DFT results

| formula | system | functional | heat of reaction at 298 K (ΔH) [eV] |
|---|---|---|---|
| Mo(CH₂CHCHCH₂)₃ (g) + 12 O₂ (g) = Mo (s) + 12 CO₂ (g) + 9 H₂ (g) | - | CCSD(T) with measured sublimation enthalpies | -52.84 |
| reaction Ru(EtCp)(dmpd)(g) + 14 O2(g) → Ru(s) + 14 CO2(g) + 10 H2(g) | dmpd: 2,4-dimethylpentadienyl | CCSD(T) with measured sublimation enthalpies | -58.62 |